DFT results

- Cd2La3Pt4Zn2 [Imm2]: vdW-DF-cx (remark: doubtful: it includes the strain energy of another functional's geometry) energy of mixing from La3Pt4Zn4 and La3Pt4Cd4 in the Immm structure 14.20 meV/atom